Simulation summary

At the r2SCAN+rVV10 level, the Ruddlesden-Popper form of Ca2ZrO4 (stress-free, space group Pbca, the ideal Ruddlesden-Popper cell's axes a ≤ b) (remark: not checked against measurements; from finite fields, so perhaps 2-3% low) shows an ε_∞,aa of 3.86, a high-frequency relative permittivity ε_∞ in the b direction of 3.86 and an electronic (ion-clamped) permittivity along c of 3.80. According to r2SCAN on HSE06 geometries, the hydrogen–nitrogen complex (H_i–N_O) in zircon-type HfSiO4 (charge -1, spin 1/2, about C1 symmetry, nucleus: Si with 4 O at 1.61 to 1.63 Å, 3.68 Å from the atom with the most spin) (remark: this charge is never the stable one) has a spin-up minus spin-down electron count in the atom's Voronoi cell of 0.008 electrons. According to HSE06 on r2SCAN geometries, an H atom (neighbours Ga at 1.68 Å (which has 3 O), In at 2.13 Å (5 O); nearest O at 2.74 and 2.75 Å) at an O vacancy holding one H (charge 0; as H on metal; the missing O was bonded to 2 In, 1 Ga and 1 Zn; nearest metals Ga at 2.0 Å, In at 2.1 Å, In at 2.2 Å, Zn at 2.4 Å and In at 3.4 Å) in amorphous In-Ga-Zn oxide (In:Ga:Zn = 5:1:3) (remark: not checked against measurements; a learned potential made the glass; this form is never the stable one in HSE06) has an isotropic hyperfine constant A_iso of ¹H of 78.5 MHz, a ¹H hyperfine interaction along the principal axis of weakest coupling of 72.3 MHz, an intermediate-magnitude principal value of the ¹H hyperfine tensor of 74.4 MHz and a ¹H HFCC (largest-magnitude principal component) of 88.9 MHz. According to DFT (r2SCAN), interstitial lithium in cubic La2O3 has a net atomic charge of Li from Bader analysis, defect charge state +1 of 0.87 e. According to r2SCAN on r2SCAN+rVV10 geometries, Sr_Zn substitutional defect at the 180° DW on (21-30) in wz-ZnO (IDB*-type boundary kinked every 2½ cells, advancing by displacement of its kinks, defect in the 0 charge state, 89 Å² of wall per defect) (remark: not checked against measurements) has a barrier to the wall stepping through the defect in the more favorable direction of 0.383 eV, an energy barrier for the domain wall to step through the defect in the harder direction of 0.395 eV, an overall activation energy for the domain wall to cross the defect, easier direction of 0.679 eV, a maximum cumulative energy rise as the domain wall passes the defect, harder direction of 0.695 eV and a domain-wall motion barrier without the defect, for the same wall area of 0.486 eV. At the HSE06 ΔSCF level, an O atom (bonded to 2 Zr at 2.10 to 2.20 Å and 2 Hf at 2.28 to 2.42 Å; 2.1 Å from the defect's centre; 2.5 Å into the orthorhombic Hf0.5Zr0.5O2 from the interface) at an O vacancy (charge +2; 3.0 Å into the orthorhombic Hf0.5Zr0.5O2 from the interface) in a stack of (100)-oriented orthorhombic Hf0.5Zr0.5O2 on amorphous SiO2 (remark: atoms' shifts narrowly missed their lab check; one small model of the interface; the alloy is an ordered stand-in) shows a core-level O 1s binding-energy shift (relative to the mean line inside the orthorhombic Hf0.5Zr0.5O2 without the defect) of 0.65 eV. At the LAK on r2SCAN geometries level, a Ga atom (neighbours O at 1.84, 1.86 and 1.95 Å; nearest metal Zn at 2.83 Å; 1.81 Å from the defect) with the most spin in its sphere at an O vacancy (charge +1; the missing O was bonded to 1 Ga and 2 Zn; nearest metals Ga at 1.8 Å, Zn at 2.0 Å, Zn at 2.8 Å, Zn at 3.0 Å and Zn at 3.3 Å) in amorphous In-Ga-Zn oxide (In:Ga:Zn = 2:1:1) (remark: a learned potential made the glass; this form is never the stable one in HSE06) shows a s-orbital spin population in the atom's PAW sphere of 0.118 electrons, an α minus β p-electron population in the atom's PAW sphere of 0.116 electrons and a spin-up minus spin-down d occupation in the atom's PAW sphere of 0.003 electrons. At the PBE0-D3(BJ)//ωB97X-D3(BJ) level, the gas-phase dissociative ionization e⁻ + Mo(NtBu)H2 → MoH2⁺ (rearranged) + NtBu + 2 e⁻ (remark: not checked against measurements) shows a thermochemical reaction threshold ΔE(0 K) of 11.38 eV. At the optB88-vdW on rev-vdW-DF2 geometries level, an ordered monolayer of the alkyne C14H26 (Si-H* + R-C≡CH → Si-CH=CHR*, R = dodecyl) on Si(111) with every atop Si site capped by one H atom (remark: not checked against measurements; a small difference, which magnifies errors) shows a ΔE per added molecule (3.13 → 3.91 molecules/nm², ΔE < 0 favorable) of -3.9 eV and a ΔE per added molecule (3.91 → 5.21 molecules/nm², ΔE < 0 favorable) of -1.2 eV. According to scalar-relativistic PBE0, an isolated pair of neutral Cu and In atoms (lowest electronic state found, head-on collision, by centre-of-mass energy) (remark: not checked against measurements) has a r_min(E = 1000 eV) of 0.621 Å and a r_min(E = 3000 eV) of 0.4493 Å. According to rev-vdW-DF2, a 5-layer stack of WSe2 in AbA CaC AbA CaC AcA stacking (stacking listed bottom to top, anions in uppercase) (remark: not checked against measurements) has an energy of the valence band top measured from the vacuum level above of -5.063 eV and an E_CBM − E_vac (top side) of -4.012 eV. At the r2SCAN+rVV10 level, the reaction Al-O + HF → Al-F + H-O of one molecule with one Al-O bond in HfAl2O5 with an amorphous structure (at one 1.88 Å bond picked for a low product, with the attacked Al bonded to 6 O, and the leaving O to 3 Al at angles of 89° and 120° to the bond, in the product) (remark: a learned potential made the glass; other bonds change too; the molecule falls apart with no barrier) shows a leaving-group distance d(Al–O_lg) at the attacked Al of 4.10 Å, an Al–F distance (attacked atom to the molecule's F) of 1.79 Å, a separation of the migrating hydrogen from the molecule-derived fluorine of 2.52 Å and a leaving O–transferred H separation of 0.99 Å. According to PBEsol on rescaled r2SCAN geometries, a free-standing [010] nanowire (d = 0.45 nm) of TiSi (titanium silicide) in Pnma (periodic Ti2Si2 cell of 4 atoms, current parallel to the wire, at 300 K) (remark: not checked against measurements; a lower magnetic state may have been missed) has a G_ball (ΔE_F = -0.2 eV) of 2.07 G₀, a G_ball (ΔE_F = -0.1 eV) of 2.29 G₀, a G_ball (ΔE_F = +0.1 eV) of 1.70 G₀ and a G_ball (ΔE_F = +0.2 eV) of 2.28 G₀. According to LAK on r2SCAN geometries, an In atom (neighbours O at 2.07, 2.14, 2.18 and 2.25 Å; H at 1.83 Å; nearest metal Zn at 2.98 Å; 1.83 Å from the defect) at an O vacancy holding two H (charge +1; as two H on metals; the missing O was bonded to 2 In and 1 Zn; nearest metals Zn at 1.8 Å, In at 2.1 Å, In at 2.2 Å, In at 3.2 Å and In at 3.4 Å) in amorphous indium-zinc oxide (1:1 In:Zn) (remark: a learned potential made the glass; the structure isn't a minimum in HSE06; the isotropic part lacks core polarization; this form is never the stable one in HSE06) has a ¹¹⁵In isotropic hyperfine coupling constant of 32.0 MHz, a principal ¹¹⁵In hyperfine coupling constant of least magnitude of 26.5 MHz, a principal value of A(¹¹⁵In) with the second-largest magnitude of 27.6 MHz and a principal hyperfine parameter A_ii of ¹¹⁵In (largest in magnitude) of 41.8 MHz. According to detailed balance with unit sticking on r2SCAN+rVV10//rev-vdW-DF2, SiCl3N(C(CH3)(NCH3))(CH3) on NiSi(111) with mixed Ni–Si termination (remark: the same calculation in rev-vdW-DF2 missed its lab check on binding energies; a lower, chelated state may have been missed) has a base-10 logarithm of the desorption rate constant in s⁻¹ at 200 °C of 5.2, a base-10 logarithm of the desorption rate constant in s⁻¹ at 300 °C of 7.8 and a base-10 logarithm of the desorption rate constant in s⁻¹ at 400 °C of 9.6. According to DFT (r2SCAN), an O atom (bonded to 1 In and 2 Ga; 3.20 Å from the defect) at an O vacancy holding one H (charge +1; as H on metal; the missing O was bonded to 2 In and 1 Ga; nearest metals Ga at 1.7 Å, In at 2.1 Å, In at 3.3 Å, In at 3.5 Å and Ga at 3.6 Å) in amorphous In-Ga-Zn-O (In:Ga:Zn = 2:3:1) (remark: not checked against measurements; a learned potential made the glass; without the cell's charged background, about 0.2 eV higher per unit of positive charge; with the core hole its sign may differ) has an initial-state O 1s core-level shift (CLS) from the mean O binding energy in the defect-free film of 0.04 eV and an initial-state O 1s core-level binding energy shift relative to the same atom in the defect-free structure of 0.30 eV. At the scalar-relativistic PBE0 level, a single gas-phase pair of neutral F and Kr atoms (lowest state found, referenced to the free atoms) (remark: not checked against measurements) shows an E_int at R = 1.6 Å of 3.165 eV, an E_int at R = 1.8 Å of 1.091 eV, an E_int at R = 2 Å of 0.248 eV, an E_int at R = 2.2 Å of -0.039 eV and an E_int at R = 2.4 Å of -0.103 eV. At the r2SCAN+rVV10 level, the short-circuited W(110)/Pca2_1-Hf0.5Zr0.5O2(001)/W(110) heterostructure (8 cation planes thick, ordered alloy, bcc W strained to fit the film, abrupt single-domain model, polarization counted from cubic fluorite, with W in place of all the outermost cations and 1 O added for each outermost cation at its top interface, polarized away from the top interface, planes counted from the interface that the polarization points away from) (remark: not checked against measurements; the film became distorted at an interface) shows an out-of-plane polar cation–anion displacement δ_z in cation plane 1 of -0.21 Å, an out-of-plane polar cation–anion displacement δ_z in cation plane 2 of 0.25 Å, an out-of-plane polar cation–anion displacement δ_z in cation plane 3 of 0.26 Å, an out-of-plane polar cation–anion displacement δ_z in cation plane 4 of 0.27 Å, an out-of-plane polar cation–anion displacement δ_z in cation plane 5 of 0.28 Å and an out-of-plane polar cation–anion displacement δ_z in cation plane 6 of 0.28 Å. According to DD-r2SCAN, a substitutional germanium impurity at the zirconium site in monoclinic ZrO2 in P21/c (overall spin moment 0 μB when the defect charge is 0, 1 μB when it is -1) (remark: one charge is never the lowest (negative U); from an extrapolated curve; such barriers missed their lab check, and real ones can be far lower) has a classical thermal barrier for electron capture from the 1D configuration-coordinate model, starting charge state 0 of 0.01 eV and a nonradiative electron capture barrier in the Marcus approximation, charge state 0 before capture of 0.01 eV. According to PBE0-D3(BJ), the gas-phase reaction SiH3(OMe) → SiH3 + OMe (remark: not checked against measurements) has a bond dissociation enthalpy at 298 K of 428.9 kJ/mol and a reaction entropy ΔS_r (298 K, 1 bar) of 154 J/(mol K). At the r2SCAN ΔSCF on r2SCAN+rVV10 geometries level, a surface C atom (bonded to 3 H, and to N of the adsorbate; 1.9 Å above the adsorbate-free surface's top heavy atom) beside reacted N2O (turned into CH3N2O (with CH3 from the slab, on Si)) on SiO2(101) (α-cristobalite, 4.9 Si–CH3 nm⁻²) (θ = 0.61 nm⁻²) (remark: its lab check passed, but had no case like this; other products may be lower) shows a C 1s core-level binding energy (CLBE, from the surface's pre-adsorption vacuum level, aligned to one measured peak) of 291.24 eV. At the transition-state theory on ωB97M(2)//PBE0-D3(BJ) level, the gas-phase reaction SiMe3(iBu) → SiHMe3 + Me2C=CH2 (remark: not checked against measurements) shows a log10[k∞(200 °C)/s⁻¹] of -25.2, a log10[k∞(300 °C)/s⁻¹] of -18.5 and a log10[k∞(400 °C)/s⁻¹] of -13.8. According to DFT (r2SCAN), a nitrogen monovacancy in β-Si3N4 in P63/m (on N bonded to 3 Si at 1.73 Å on average, magnetization 1 μB per cell at charge +2 and 0 μB per cell at charge +1) (remark: one charge is never the lowest (negative U); one charge would lose its carrier to a band; this method missed its lab check) has a (2+/+) charge transition level above the VBM of -0.49 eV and a (2+/+) charge transition level below the CBM of 5.48 eV. At the rev-vdW-DF2 level, CHCCHCHCHC* → CCHCHCHC* + CH* on Cu(111) (remark: this method missed its lab check) shows a reaction barrier measured from the adsorbed reactant of 1.79 eV. According to LAK ΔSCF on r2SCAN geometries, a Ti atom (bonded to 1 O at 1.90 Å and 6 N at 2.10 to 2.35 Å; bonded to the added O; 4.3 Å into the electrode from the electrode's outer plane) at interstitial O (3.2 Å into the electrode from the electrode's outer plane) in a stack of TiN(001)–amorphous Al2O3–TiN(001) junction with O added at an areal density of 5.2 nm⁻² (remark: atoms' shifts narrowly missed their lab check; one small model of the interface; the stack has a lower, rebuilt form) has a Ti 2p CLS vs. the same atom with the defect absent of 0.26 eV. According to ωB97M-V/C-PCM//B3LYP-D4, the aqueous cleavage of the Si-P bond of SiH2(OH)-PH2 (a cluster model of phosphorus-doped silicon) by HF (with 3 extra explicit water molecules and 1 M etchant, via an associative route) (remark: this method missed its lab check; the change with temperature is unreliable) has a base-10 logarithm of the per-bond Eyring rate in s⁻¹ at 80 °C and an etchant concentration of 1 mol L⁻¹ of 2.2. At the PBE0-D3(BJ) level, gaseous VPhCl3 shows a r(V-C) between the central atom and the ligand of 1.962 Å, a r(V-Cl) between the central atom and the ligand of 2.140 Å, an IAO atomic charge at the V center of 1.19 e and a net atomic charge of the central vanadium atom by Bader partitioning of 1.82 e. At the B3LYP-D4/C-PCM level, the third intermediate in the aqueous cleavage of the Si-Ge bond of Si(GeH3)F2-GeH3 (a cluster model of SiGe) by F⁻ (3 further explicit waters, etchant at 1 mol/L, associative path; at this point: with the bond broken and a new group on the center) shows a Si–Ge distance to the leaving group of 6.145 Å, a new Si–O bond length of 1.732 Å and an angle subtended at the central atom by the added group and the leaving group of 3 °. According to DFT (r2SCAN), an O atom (bonded to 1 In and 3 Zn; 3.32 Å from the defect) at interstitial H (charge +1; as a hydroxyl; nearest metals In at 2.6 Å, In at 2.6 Å, Zn at 2.8 Å, Ga at 3.0 Å and Ga at 3.0 Å) in amorphous InGaZnO4 of low density (5.53 g/cm³) (remark: such values missed their lab check; a learned potential made the glass) has a C_Q (e²qQ/h) of ¹⁷O of 3.09 MHz and an EFG asymmetry parameter η of 0.83. According to PBE0-D3(BJ) on r2SCAN+rVV10 geometries, the reaction Si-Si + NH3 → Si-NH2 + H-Si of one molecule with one Si-Si bond in a-Si:H (10% H, H12Si108 cell) (at a 2.33 Å bond chosen as representative, where the Si under attack is bound to 4 Si and the departing Si to 4 Si, the latter's back bonds at 98°, 99° and 102° to the bond) (remark: barely checked against measurements; a learned potential made the glass; other bonds change too; probably about 0.2 eV too low, to judge by coupled cluster on molecules) has an E_a (from the molecule's lowest state next to the bond) of 4.85 eV. According to optB88-vdW//rev-vdW-DF2, *CH2CC → *CHCC + *H on the Co/Si-terminated CoSi(100) facet (remark: the same calculation in rev-vdW-DF2 missed its lab check) has a reaction barrier measured from the adsorbed reactant of 0.85 eV. At the HSE06 on r2SCAN+rVV10 geometries level, a 5-layer stack of MoS2 in AbA BaB CbC BaB AbA stacking (sites lettered from the bottom, anions in capitals) (remark: not checked against measurements) shows a computed E_gap of 1.50 eV.